Simulation summary

tetragonal SiGa (space group I-4m2) was studied in DFT (PBEsol) (remark: doubtful), where its mean carrier speed at the Fermi energy equals 11.82 10⁵ m/s.